r²SCAN run on Pd7Ni21B (R-3) finished: ΔH_f = 0.0 eV/atom